Calculated properties

rhombohedral InSnBi (R3m) | r²SCAN+rVV10 | shear modulus: 21 GPa | Young's modulus: 55 GPa
Ti6Fe15Si7 (R-3) | DFT (r2SCAN) | shear modulus: 157 GPa | Young's modulus: 389 GPa
rhombohedral TiSnCl₆ (R3̄) | r²SCAN+rVV10 | shear modulus: 14 GPa | Young's modulus: 36 GPa
NaCa3Gd4Ti3Ta4NbO28 (P1) | DFT (r2SCAN) | shear modulus: 81 GPa | Young's modulus: 205 GPa